* YAuIn2 (#63): r2SCAN permittivity at 633 nm (ε1) -0.57, permittivity at 633 nm (ε2) 28
* NbW6Mo (#123): r2SCAN permittivity at 633 nm (ε1) 0.81, permittivity at 633 nm (ε2) 27
* DyTl3 (#221): r2SCAN permittivity at 633 nm (ε1) -20, permittivity at 633 nm (ε2) 19
* cubic SrMn7O12: r2SCAN+U permittivity at 633 nm (ε1) 2.6, permittivity at 633 nm (ε2) 3.5
* NdRhGe2 (#63): r2SCAN permittivity at 633 nm (ε1) -1.3, permittivity at 633 nm (ε2) 15
* YMgInGe2 (P3m1): r2SCAN permittivity at 633 nm (ε1) 10, permittivity at 633 nm (ε2) 22
* LaCoAl4Si2 (#123): r2SCAN permittivity at 633 nm (ε1) 4.5, permittivity at 633 nm (ε2) 26
* Ca3Pd4Si2 (C2/m): r2SCAN permittivity at 633 nm (ε1) -2.8, permittivity at 633 nm (ε2) 11
* Sc4Ru2Zn (R-3m): r2SCAN permittivity at 633 nm (ε1) -1.4, permittivity at 633 nm (ε2) 24
* Sr5Al5Si (#187): r2SCAN permittivity at 633 nm (ε1) 1.0, permittivity at 633 nm (ε2) 21
* SrScSb (#129): r2SCAN+rVV10 permittivity at 633 nm (ε1) 5.4, permittivity at 633 nm (ε2) 5.6
* Sc2Mg2Ag2AuIn (#115): r2SCAN permittivity at 633 nm (ε1) -4.7, permittivity at 633 nm (ε2) 10
* Mg4PdAu5 (#123): r2SCAN permittivity at 633 nm (ε1) -20, permittivity at 633 nm (ε2) 13
* CaAg3 (#166): r2SCAN permittivity at 633 nm (ε1) -14, permittivity at 633 nm (ε2) 4.6
* ZnGaAl6 (P4/mmm): r2SCAN permittivity at 633 nm (ε1) -55, permittivity at 633 nm (ε2) 40
* MgNi2Ge (#194): r2SCAN permittivity at 633 nm (ε1) -6.7, permittivity at 633 nm (ε2) 17